Computed values

substrate-free ZrO2 film with a thickness of 4 cation layers, cut parallel to the (010) plane of the polar Pca21 crystal, polar c axis, bare surfaces
functional: r2SCAN+rVV10
remark: not checked against measurements
surface energy (mean of both faces): 2.1 J/m²
energy relative to the bulk monoclinic (P21/c) phase: 902.2 meV per cation
energy of the crystal that it was cut from relative to the bulk monoclinic (P21/c) phase: 34.8 meV per cation
magnitude of the difference between its faces' vacuum levels: 0.00 eV

the reaction Ru(dmbd)(CO)3* → Ru(dmbd)(CO)2* + CO* on Ru(10-11), dmbd: 2,3-dimethylbutadiene
functional: r2SCAN+rVV10//rev-vdW-DF2
remark: the same calculation in rev-vdW-DF2 missed its lab check; it probably has a faster way to split
activation barrier from the adsorbed reactant: 0.03 eV
energy of the transition state relative to the gas-phase reactant: -5.14 eV

monoclinic InAl7N8 (space group Cm), nitrogen-site oxygen (O_N), ordered alloy, 4b site with 3 Al and 1 In nearest neighbors at an average distance of 1.92 Å
functional: DD-RSH-CAM
remark: a lower state may be missing; a charge may not be stable; this method missed its lab check on levels
zero phonon line (hole capture at charge 0): 4.74 eV
relaxation energy (hole capture at charge 0): 1.10 eV
mean phonon energy (hole capture at charge 0): 68 meV
lower bound on the Huang Rhys factor (hole capture at charge 0): 16.3
classical barrier to nonradiative capture (hole capture at charge 0): 3.00 eV
emission peak if radiative (hole capture at charge 0): 3.64 eV

TiAlN2 (space group I41/amd), Cu migration by the interstitial mechanism, an ordered alloy
functional: RPBE on r2SCAN geometries
remark: not checked against measurements
migration barrier (in all three dimensions): 0.94 eV
solution energy at the highest saddle (against bulk Cu): 8.33 eV

4H-SiC, complex of silicon-site arsenic and carbon-site oxygen (As_Si–O_C), 4H polytype, charge +2, spin 1/2, on the hexagonal site of C and the quasi-cubic site of Si, about Cs symmetry, nucleus: C with 4 Si at 1.87 to 1.89 Å, 4.64 Å from the atom with the most spin
functional: DD-PBE0 on HSE06 geometries
isotropic ¹³C hyperfine coupling a: 12.0 MHz
axial ¹³C hyperfine coupling b (A∥ = a + 2b): 2.48 MHz
net spin on the atom (in its Voronoi cell): 0.023 electrons

NH* on Co/Si-terminated CoSi2(110), supercell area of 1.21 nm²
functional: rev-vdW-DF2
remark: the surface itself rearranges
work function (8.2 per nm²): 3.25 eV
mean Bader charge per adsorbate (8.2 per nm²): -1.48 e
work function (9.1 per nm²): 3.36 eV
mean Bader charge per adsorbate (9.1 per nm²): -1.46 e
work function (9.9 per nm²): 3.21 eV
mean Bader charge per adsorbate (9.9 per nm²): -1.46 e

Br-substituted hydroxylated α-Al2O3(0001), initially 15.3 bridging OH per nm², with 0.7 per nm² of them replaced by Br, 1.37 nm² supercell
functional: r2SCAN+rVV10
highest occupied level of the slab's upper half (relative to vacuum): -6.27 eV
lowest unoccupied level of the slab's upper half (relative to vacuum): -0.89 eV

gaseous isopropylamine (iPrNH2), C atom (bonded to H, N and 2 C), in the isolated-molecule limit
functional: RPBE ΔSCF on r2SCAN+rVV10 geometries
core-level C 1s binding energy (from the vacuum level, calibrated to one measured line): 291.42 eV
core-level C 1s binding-energy shift (relative to C bonded to 4 H in gaseous CH4): 0.58 eV